Calculated properties

| Crystal | Space group | Case | measured | Theory | Remark | Result |
|---|---|---|---|---|---|---|
| BaMgSeSO8 | R3 | P = 2.5 GPa | - | CHGNet 0.3.0 (machine-learned potential) | - | average volume per atom 13 A^3/atom |
| CrTe | I-4m2 | - | CrTe (NiAs type, P63/mmc): ordered moment 2.45 μB (for Cr) | AM05+SOC | not the ground state | mean density of states in a window of roughly ±0.4 eV centred on E_F 0.455 states/eV per atom; largest atomic spin magnetic moment 3.508 Bohr magnetons; maximum magnitude of the site-projected orbital moment 0.027 Bohr magnetons |
| ZnAl2HfN4 | Pm | - | - | r2SCAN | - | conduction-band effective mass 0.33 m_e |
| WZnSi2 | I-4m2 | - | - | PBEsol | - | lowest Γ-point phonon frequency excluding acoustic modes (imaginary reported as negative) 123.6 1/cm |